DFT results

Q: What does DFT-r2SCAN give for TaAg₃S₄ [I4̄2m, tetragonal]?
A: The modulus of elasticity in shear is 9 GPa and the elastic modulus is 25 GPa.

Task: estimate the r2SCAN+rVV10 result for Tl₃KCl₄ [Im3̄m, cubic].
Answer: modulus of elasticity in shear 14 GPa and elastic modulus 36 GPa

Q: What does DFT-r2SCAN give for Al₆Au₃CuPd₆Ni₂ [Cm, monoclinic]?
A: The modulus of elasticity in shear is 43 GPa and the elastic modulus is 120 GPa.

Task: estimate the r2SCAN+U result for MnNi₁₅O₁₆ [Immm, orthorhombic].
Answer: modulus of elasticity in shear 105 GPa and elastic modulus 269 GPa